DFT results

| compound | symmetry | system | theory | remark | γ_surf [J/m2] |
|---|---|---|---|---|---|
| SnHf3O8 | #71 | (001) slab, film thickness 6.8 Å | PBE | doubtful: it includes the strain energy of another functional's geometry | 0.93 |
| Fe3Ni2 | #69 | (010) slab, film thickness 7.6 Å | PBE | - | 2.26 |
| TlNaF2 | R-3m | (11-20) surface, 7.0 Å film | PBEsol | - | 0.28 |
| HfTiO4 (hafnium titanate) | #12 | (100) slab, film thickness 15.4 Å | PBEsol | doubtful: it includes the strain energy of another functional's geometry | 1.09 |
| β-LiPb | #221 | (110) slab, film thickness 7.4 Å | MACE-MPA-0 (machine-learned potential) | - | 0.43 |
| β-germanium nitride | #176 | (0001) slab, film thickness 6.2 Å | MACE-MPA-0+D3(BJ) (machine-learned potential) | - | 1.98 |
| B2 MgSc | - | (110) slab, film thickness 5.0 Å | WC | doubtful: it includes the strain energy of another functional's geometry | 1.04 |
| Ge2Si3C3Sn2 | #160 | (11-20) slab, film thickness 7.3 Å | PBE | - | 0.78 |